First-principles data

Ca₃Ge₃Te₂S₄ (P3̄m1, no. 164)
functional: r2SCAN with independent particles and HSE06's gap
photovoltaic efficiency limit for an absorber thickness of 50 nm: 23.3 %